crystal & symmetry & case & method & molecular-field Néel point (fit to ordered spin states) [K] \\
\hline
cubic NiO (nickel(II) oxide) & Fm-3m & transition: Néel & r2SCAN+U fit to orders, mean field & 456 \\